When Li2CuAs (P63/mmc) is calculated with optB86b-vdW, the density is 4.27 g/cm³, the energy above competing phases is -10 meV/atom and the states at Fermi level is 0.08 per eV per atom. We ran r²SCAN on sulvanite-type VCu3Se4 and found that its density is 5.32 g/cm³, its energy above competing phases is -124 meV/atom and its cohesive energy is 3.88 eV/atom. When HgSb2O6 (P-31m, trigonal) is calculated with r²SCAN, the density is 7.50 g/cm³ and the cohesive energy is 3.79 eV/atom. Experiment gives Co3O4 (Fd-3m) a density of 6 g/cm³ and a cohesive energy of 3162 kJ/mol (298 K). We ran r²SCAN+rVV10 on Co3O4 (Fd-3m) and found that its density is 6.19 g/cm³ and its cohesive energy is 5.18 eV/atom. When AlBeIr2 (Fm-3m, cubic) is calculated with r²SCAN, the density is 14.31 g/cm³, the energy above competing phases is 23 meV/atom, the cohesive energy is 6.23 eV/atom and the states at Fermi level is 0.21 per eV per atom. As measured, LaS (Fm-3m) has a density of 5.75 g/cm³ (293 K) and a cohesive energy of 281.16 kcal/mol. We ran r²SCAN+rVV10 on rocksalt LaS (Fm-3m, cubic) and found that its density is 5.63 g/cm³, its energy above competing phases is -146 meV/atom, its cohesive energy is 6.12 eV/atom and its states at Fermi level is 0.57 per eV per atom. In experiments on Al2S3 (R-3c), the density is 2.36 g/cm³ (γ). In experiments on Al2S3 (P61), the cohesive energy is 4.59 eV per atom (heats of formation). We ran r²SCAN+rVV10 on Al2S3 (R-3c, rhombohedral) and found that its density is 2.91 g/cm³, its energy above competing phases is 28 meV/atom and its cohesive energy is 4.58 eV/atom. We ran r²SCAN on W7Ta (Im-3m, cubic) and found that its density is 18.94 g/cm³, its energy above competing phases is 2 meV/atom, its cohesive energy is 8.02 eV/atom and its states at Fermi level is 0.36 per eV per atom.